Calculated properties

Within r2SCAN+rVV10, scandium-doped wurtzite AlN (50% of cation sites) (σ = 0, single SQS configuration, Al24Sc24N48) (remark: this method missed its lab check) is found to have a high-frequency relative permittivity ε∞ perpendicular to c of 5.36 and a high-frequency dielectric constant parallel to the c axis of 5.72.

wurtzite GaN with Zn on 12.5% of the cation sites and W on 4.17% of the cation sites (stress-free, one quasi-random Ga40Zn6W2N48 cell) was studied in DFT-HSE06 (remark: the same calculation in r2SCAN+rVV10 missed its lab check), where its high-frequency relative permittivity ε∞ perpendicular to c equals 5.38 and its high-frequency dielectric constant parallel to the c axis equals 5.60.

Within DFT (LDA), scandium-doped wurtzite GaN (41.7% of cation sites) ((0001) film, εxx = εyy = -1%, single SQS cell (Ga28Sc20N48)) (remark: the same calculation in r2SCAN+rVV10 missed its lab check) is found to have a high-frequency relative permittivity ε∞ perpendicular to c of 6.22 and a high-frequency dielectric constant parallel to the c axis of 6.45.

Within DFT-PBEsol, wurtzite AlN with Si on 8.33% of the cation sites and C on 8.33% of the anion sites (stress-free, one quasi-random Al44Si4C4N44 cell) (remark: the same calculation in r2SCAN+rVV10 missed its lab check) is found to have a high-frequency relative permittivity ε∞ perpendicular to c of 4.75 and a high-frequency dielectric constant parallel to the c axis of 5.00.

Within r2SCAN+rVV10, indium-doped wurtzite AlN (16.7% of cation sites) ((0001) film, εxx = εyy = -3%, single SQS cell (Al40In8N48)) (remark: this method missed its lab check) is found to have a high-frequency relative permittivity ε∞ perpendicular to c of 4.50 and a high-frequency dielectric constant parallel to the c axis of 4.81.

lutetium-doped wurtzite Al0.75Sc0.25N (12.5% of cation sites) (σ = 0, single SQS configuration, Al30Sc12Lu6N48) was studied in r2SCAN+rVV10 (remark: this method missed its lab check), where its high-frequency relative permittivity ε∞ perpendicular to c equals 5.07 and its high-frequency dielectric constant parallel to the c axis equals 5.33.

Within DFT-PBEsol, Y-substituted wurtzite AlN (16.7% of all cation sites) with neighboring c-plane cation layers filled one by one (fully relaxed Al40Y8N48 supercell) (remark: the same calculation in r2SCAN+rVV10 missed its lab check) is found to have a high-frequency relative permittivity ε∞ perpendicular to c of 5.39 and a high-frequency dielectric constant parallel to the c axis of 5.24.

Within DFT (LDA), Li and In co-doped wurtzite ZnO (4.17% and 4.17% of cation sites, respectively) (σ = 0, single SQS configuration, Zn44Li2In2O48) (remark: the same calculation in r2SCAN+rVV10 missed its lab check) is found to have a high-frequency relative permittivity ε∞ perpendicular to c of 5.11 and a high-frequency dielectric constant parallel to the c axis of 5.15.

Within r2SCAN+rVV10, selenium-substituted ZnO in the wurtzite structure at an anion-site concentration of 2.08% (fully relaxed Zn48O47Se supercell) (remark: this method missed its lab check) is found to have a high-frequency relative permittivity ε∞ perpendicular to c of 4.49 and a high-frequency dielectric constant parallel to the c axis of 4.56.

lanthanum-doped wurtzite AlN (33.3% of cation sites) ((0001) film, εxx = εyy = +2%, single SQS cell (Al32La16N48)) was studied in DFT (LDA) (remark: the same calculation in r2SCAN+rVV10 missed its lab check), where its high-frequency relative permittivity ε∞ perpendicular to c equals 6.63 and its high-frequency dielectric constant parallel to the c axis equals 6.55.

Within r2SCAN+rVV10, wurtzite AlN:Zn (6.25% of cation sites) with compensating N vacancies (2.08% of N sites) (σ = 0, single SQS configuration, Al45Zn3N47) (remark: this method missed its lab check) is found to have a high-frequency relative permittivity ε∞ perpendicular to c of 4.33 and a high-frequency dielectric constant parallel to the c axis of 4.59.

Be and Sn co-doped wurtzite GaN (25% and 25% of cation sites, respectively) (σ = 0, single SQS configuration, Ga24Be12Sn12N48) was studied in DFT-r2SCAN (remark: the same calculation in r2SCAN+rVV10 missed its lab check), where its high-frequency relative permittivity ε∞ perpendicular to c equals 5.89 and its high-frequency dielectric constant parallel to the c axis equals 6.05.